Computed values

## B1 zinc oxide(001), 6.4 Å film
PBE0@PBE results
ionization energy: 6.87 eV
measured: ZnO (P63mc): ionisation energy 8 eV (approximate)

## AlGa₅N₆(101̄0) (space group P31m, #157), 14.3 Å film
DFT-PBEsol results
ionization energy: 5.99 eV

## AsLiSe₂(010) (space group Cc, #9), 13.5 Å film
PBE0@PBE results
ionization energy: 5.81 eV

## InGa5P6 (space group Cm), (010) surface, 11.7 Å film
DFT-PBEsol results
ionization energy: 5.34 eV

## rocksalt cesium chloride(001), 13.8 Å film
DFT-PBE results
ionization energy: 5.79 eV
measured: CsCl (Pm-3m): ionisation energy 7.71 eV (photoelectric threshold)

## Pb2ZrTiO6 (space group Amm2), (010) surface, 4.0 Å film
DFT-PBEsol results
ionization energy: 5.00 eV

## SeTeW, neutral Se-on-Te antisite defect in a sheet, 36-atom cell
DFT-HSE06 results
remark: doubtful
ionization energy: 5.23 eV

## Al₄AsP₂Sb(112̄0) (space group R3m, #160), 10.0 Å film
DFT-PBEsol results
ionization energy: 5.01 eV